First-principles data

I₁₂OsS₂ in C2/m was studied in r²SCAN+rVV10 (remark: doubtful: it includes the strain energy of another functional's geometry), where its formation enthalpy equals -0.23 eV per atom.

MnV₄ in I4/m was studied in OFR2, where its DOS near E_F (about ±0.2 eV) equals 1.089 states/eV per atom.

Bi₇Cu₄Ni₂Sn in Pm was studied in MACE-MPA-0 (machine-learned potential), where its atomic volume equals 22.8 Å^3/atom.

Within DFT (PBEsol), InLiNbRh in F4̄3m is found to have a C44 of 94.35 GPa, an isotropic Poisson ratio (VRH) of 0.298, a polycrystalline longitudinal sound velocity of 5.380 km s⁻¹, a speed of sound (shear waves, polycrystal) of 2.886 km s⁻¹ and a Debye temperature from elastic constants of 385.5 K.